Calculated properties

GGA-PBE gives rhombohedral Sb$_4$Ga$_3$As$_7$ (R3m, #160) an electronic density of states near the Fermi level (within about 0.4 eV) of 0.280 states/eV per atom. DFT-LDA gives Ni9GaAl2 (P4/mmm) (+1% uniaxial strain along [100]) (remark: doubtful) an electronic density of states near the Fermi level (within about 0.4 eV) of 0.898 states/eV per atom and a spin polarization near the Fermi level of -11.94 %. GGA-PBEsol predicts that tetragonal Ni$_{15}$Al$_4$Ge (P4/mmm, #123) (shear strain of +2.25% between the [110] and [001] directions) (remark: doubtful) has an electronic density of states near the Fermi level (within about 0.4 eV) of 0.814 states/eV per atom and a spin polarization near the Fermi level of -23.91 %. GGA-PBE gives trigonal WMo$_7$N$_8$ (P3m1, #156) an electronic density of states near the Fermi level (within about 0.4 eV) of 0.405 states/eV per atom.